DFT results

DFT (r2SCAN) run on MnTeS (F-43m) finished: number of 3d electrons per manganese atom in filled states = 5.4, centre of gravity of the occupied Mn 3d states with respect to the top of the valence band = -3.58 eV, number of 5s electrons per tellurium atom in filled states = 1.9, centre of gravity of the occupied Te 5s states with respect to the top of the valence band = -11.45 eV, number of 5p electrons per tellurium atom in filled states = 4.2, centre of gravity of the occupied Te 5p states with respect to the top of the valence band = -3.07 eV
r2SCAN+U run on MnSnTeO6 (P-31c, #163) finished: electric field gradient V_zz at Te = 4.15 ×10²¹ V/m², asymmetry parameter η of the Te EFG tensor = 0.00, electric field gradient V_zz at O = -10.9 ×10²¹ V/m², asymmetry parameter η of the O EFG tensor = 0.85, O quadrupolar coupling constant C_Q (absolute value) = 6.77 MHz, highest nuclear quadrupole resonance frequency of oxygen = 1.84 MHz
DFT (r2SCAN) run on Heusler Ni2TiGa (Fm-3m) (remark: metallic, and in good metals electrons carry most of the heat) finished: electronic thermal conductivity LσT at 300 K (Wiedemann–Franz) = 11 W/mK, bulk/shear modulus ratio = 3.30, longitudinal sound velocity = 5.75 km s⁻¹, v_t = 2.67 km s⁻¹, average sound speed v_avg = 3.01 km s⁻¹, Debye temperature θ_D = 387 K, κ_L,min = 1.2 W/mK
DFT (r2SCAN) run on TaFeGe (P4/nmm, #129) finished: volume = 15 Å³/atom